First-principles data

Within PBE0-D3(BJ), gaseous InCl3(OMe2) is found to have a min. d(In-Cl) (central atom–ligand) of 2.318 angstrom, a maximum In-Cl distance between the central atom and its ligands of 2.329 angstrom, a coordination bond length In-O, central atom to ligand of 2.258 angstrom, an IAO charge on the central In of 1.00 e and a central-atom In charge from Bader charge analysis of 1.70 e.